Computed values

HSE gives hafnium-site iron (FeHf) in hafnon (hafnium(IV) silicate) (total magnetic moment 7 μB for q = +1 and 6 μB for q = 0, metastable configuration at q = 0) (remark: such energies were too low in their lab check) a vertical emission energy for radiative electron capture at charge state +1 of 5.40 eV and a vertical photoionisation energy for hole release from charge state +1 of 1.84 eV. HSE06 on r²SCAN geometries gives a Ga atom (bonded to 4 O; 3.36 Å from the defect) at interstitial H (charge -1; as a hydroxyl; nearest metals Ga at 2.4 Å, In at 2.8 Å, Ga at 2.9 Å, Ga at 3.1 Å and Ga at 3.4 Å) in amorphous In-Ga oxide (In:Ga = 1:2) (remark: such values missed their lab check; a learned potential made the glass; metals trap two of the electrons, and in HSE06 such forms are almost never as stable as charge +1) a ⁷¹Ga QCC (C_Q) of -15.5 MHz. RPBE on r²SCAN geometries predicts that vacancy-assisted zinc migration in tantalum heminitride (space group P$\bar{3}$1m, trigonal) (Ta-site substitutional–vacancy pair, vacancy also on the Ta site) (remark: not checked against measurements; activation energies built on it missed their lab check) has an activation energy for migration within the (001) plane of 3.39 eV, an upper bound on the 3D migration barrier of 3.69 eV and an E$_{saddle}$,max (solute hops) − E$_{min}$ (solute–vacancy pair) of 0.40 eV. HSE06 on r²SCAN geometries predicts that an O atom (bonded to 1 In and 3 Zn; 3.10 Å from the defect) at an O vacancy holding one H (charge -1; as H on metal; the missing O was bonded to 2 In and 2 Zn; nearest metals Zn at 1.9 Å, In at 2.1 Å, Zn at 2.4 Å, In at 2.5 Å and Zn at 2.9 Å) in amorphous indium zinc oxide with an atomic In:Zn ratio of 1:2 (remark: such values missed their lab check; a learned potential made the glass; it may ionize in a larger cell; metals trap two of the electrons, and in HSE06 such forms are almost never as stable as charge +1; includes a lasting rearrangement of the glass) has a ¹⁷O quadrupolar coupling constant C_Q of 3.49 MHz. rev-vdW-DF2 gives an ordered monolayer of the alcohol C4H10O (R-OH → RO* + H*, R = butyl, H* on a surface anion) on bare (110) surface of RuO$_2$ (packing density 2.55 molecules/nm², 1 per supercell) (remark: r2SCAN+rVV10's magnetism here may be an artefact; without spin, though the layer may be magnetic) a number of gauche defects in the tails of 1 per cell, an average number of molecule–surface bonds of 1 per molecule and an adsorbate oxygen to surface ruthenium bond length of 1.98 Å. binary-encounter-Bethe (BEB) theory on G0W0 levels//ωB97X-D3(BJ) gives gaseous tBuCHO (name: 2,2-dimethylpropanal) (remark: this method missed its lab check) a peak electron-impact total ionization cross section (TICS) of 14.9 Å². HSE06 on r²SCAN+rVV10 geometries predicts that antipolar orthorhombic (Pbca) HfO2 with Er on 6.25% of the cation sites and compensating vacancies on 1.56% of the O sites (clamped to the polar phase's (111) plane at -2% biaxial strain, in its own lowest orientation, one quasi-random Hf30Er2O63 cell) (remark: not checked against measurements; 4f levels left out) has a top of the occupied states relative to that of the polar orthorhombic Pca2_1 film, anion-aligned of -0.16 eV and a conduction band minimum relative to that of the polar Pca21 film (aligned at the anions) of 0.43 eV. r²SCAN+rVV10 gives a Si atom (in H6NSi2; bonded to 3 H and N; one of 2 alike) of reacted trisilylamine (split into SiH3 (on Ge) and H6NSi2 (on Si)) on clean p(2×2)-reconstructed Si$_{0.5}$Ge$_{0.5}$(100) surface with asymmetric dimers (at a coverage of 0.82/nm²) (remark: one random arrangement of the alloy; other products may be lower) a shortest Si–H bond length of 1.48 Å, a longest Si–H bond length of 1.49 Å, a silicon–nitrogen bond length of 1.74 Å and a height above the topmost non-hydrogen atom of the adsorbate-free surface of 1.8 Å. HSE06 at r²SCAN's lattice gives B on Al's site next to B on Al's site in wurtzite AlN (space group P63mc) (charge +1, C1 symmetry, local vibrational mode: the highest of 2) a mode frequency (harmonic) of 995 1/cm. r²SCAN+rVV10 gives In on free-standing pristine graphene under +6% biaxial strain (tensile) (remark: this method missed its lab check) an adsorption energy at the most stable site, relative to the isolated atom (positive = bound) of 1.46 eV, an E$_{TS}$ − E$_{free}$ atom for penetration through the sheet of 7.46 eV, a most favourable site energy per In atom relative to bulk In of 1.18 eV and an energy change on moving one In atom from the bulk to the transition state for crossing the sheet of 10.11 eV. HISS predicts that Zn on Hf's site near the interface of amorphous HfO2 on amorphous InGaZn4O7 (1.0 Å into the amorphous HfO2 from interface 2, at a site bonded to 7 O, Fermi level at the VBM of amorphous InGaZn4O7, against hcp Zn and hcp Hf) (remark: one site in one model; includes a wider rearrangement of the stack; a hybrid's energy for a metal is a doubtful reference; not checked against measurements) has an E^f (q = +1) of 8.02 eV. r²SCAN+rVV10 predicts that the band of the antisymmetric Ag-N stretch of N bonded to two Ag and two C (mixed with the torsion of CH3 bonded to N; skeletal bend at N bonded to two Ag and two C; one mode per cell) at the reacting site after the step SiMe3(NMe2) → SiMe3* + NMe2* on bare (111)-oriented Ag (computational cell 1.2 nm² in area) (remark: such values missed their lab check in r2SCAN+rVV10; the product may have lower forms) has a harmonic normal-mode frequency of 349 1/cm and a harmonic wavenumber after deuteration (H → D) of 302 1/cm. r²SCAN gives an O atom (bonded to 1 Ga and 3 Zn; to 3 Zn without the defect; 3.10 Å from the defect) at an O vacancy holding two H (charge +2; as one H on metal and a hydroxyl; the missing O was bonded to 2 Ga and 1 Zn; nearest metals Zn at 1.7 Å, Ga at 1.8 Å, Ga at 3.0 Å, Ga at 3.1 Å and Ga at 3.6 Å) in amorphous gallium zinc oxide with an atomic Ga:Zn ratio of 1:1 (remark: such values missed their lab check; a learned potential made the glass; includes a lasting rearrangement of the glass) a ¹⁷O quadrupolar coupling constant C_Q of -2.51 MHz and a η (EFG) of 0.79. G0W0@ωB97X-D3(BJ)//ωB97X-D3(BJ) predicts that gaseous BBr3(NCMe) (name: (acetonitrile)tribromoboron) has a negative of the energy of occupied level 1 relative to vacuum, counted from the highest, degenerate levels grouped of 9.3 eV, a negative of the energy of occupied level 2 relative to vacuum, counted from the highest, degenerate levels grouped of 9.7 eV, a negative of the energy of occupied level 3 relative to vacuum, counted from the highest, degenerate levels grouped of 10.3 eV, a negative of the energy of occupied level 4 relative to vacuum, counted from the highest, degenerate levels grouped of 10.4 eV, a negative of the energy of occupied level 5 relative to vacuum, counted from the highest, degenerate levels grouped of 12.4 eV and a negative of the energy of occupied level 6 relative to vacuum, counted from the highest, degenerate levels grouped of 14.5 eV. LAK on r²SCAN geometries predicts that an O atom (bonded to 2 In and 1 Ga; 3.58 Å from the defect) at an O vacancy (charge +2; the missing O was bonded to 1 In and 2 Ga; nearest metals Ga at 1.7 Å, In at 2.4 Å, Ga at 2.9 Å, Ga at 3.0 Å and In at 3.4 Å) in non-crystalline In–Ga–Zn oxide with [In]:[Ga]:[Zn] = 3:2:1 (remark: such values missed their lab check; a learned potential made the glass; includes a lasting rearrangement of the glass) has a ¹⁷O quadrupolar coupling constant C_Q of 5.55 MHz. PBEsol on HSE06 geometries gives a defect pair of phosphorus-site tellurium and phosphorus-site oxygen (TeP–OP) in gallium monophosphide (charge +1, spin 1/2, about C1 symmetry, nucleus: Ga with 1 O at 1.95 Å, 2 P at 2.34 to 2.37 Å and 1 Te at 2.67 Å, 3.76 Å from the atom with the most spin) (remark: this charge is never the stable one; the isotropic part lacks core polarization) a ⁶⁹Ga isotropic hyperfine coupling of 174 MHz and a ⁶⁹Ga anisotropic hyperfine parameter b (A∥ = a + 2b) of 5.75 MHz.